Calculated properties

Formula	Symmetry	Case	Method	Energy of formation [eV]
Ru3PtNi3Ge4	P3m1	neutral Ni vacancy (site 3 of 3), 33-atom cell, from the pure elements	MACE-MPA-0 (machine-learned potential)	0.36